First-principles data

We ran HSE06 on r2SCAN geometries on a Ga atom (neighbours O at 1.79, 1.81, 1.81 and 1.97 Å; nearest metal Ga at 2.84 Å; 2.7 Å from the defect) at interstitial H (charge 0; as unbonded H; nearest metals Ga at 2.4 Å, Ga at 2.7 Å, Ga at 2.8 Å, Ga at 2.9 Å and Ga at 3.0 Å) in a-Ga2O3 (remark: a learned potential made the glass; this method's Ga and In couplings were 30 to 70% too small in two measured radicals; the isotropic part lacks core polarization; this form is never the stable one in HSE06) and found that its isotropic ⁶⁹Ga hyperfine coupling is -21.4 MHz, its principal ⁶⁹Ga hyperfine value (smallest in size) is -20.8 MHz, its principal ⁶⁹Ga hyperfine value (middle in size) is -21.4 MHz and its principal ⁶⁹Ga hyperfine value (largest in size) is -22.0 MHz. When a Ga atom (neighbours O at 1.87, 1.96, 2.13 and 2.21 Å; nearest metal Zn at 3.02 Å; 1.76 Å from the defect) with the most spin in its sphere at an O vacancy (charge +1; the missing O was bonded to 2 Ga and 1 Zn; nearest metals Ga at 1.8 Å, Zn at 2.1 Å, Ga at 2.5 Å, In at 3.4 Å and In at 3.7 Å) in InGaZnO4 (amorphous, low density, 5.24 g/cm³) is calculated with r2SCAN meta-GGA (remark: not checked against measurements; a learned potential made the glass; this method's Ga and In couplings were 30 to 70% too small in two measured radicals; the isotropic part lacks core polarization; this form is never the stable one in HSE06), the isotropic ⁶⁹Ga hyperfine coupling is 3341 MHz, the principal ⁶⁹Ga hyperfine value (smallest in size) is 3274 MHz, the principal ⁶⁹Ga hyperfine value (middle in size) is 3278 MHz and the principal ⁶⁹Ga hyperfine value (largest in size) is 3469 MHz.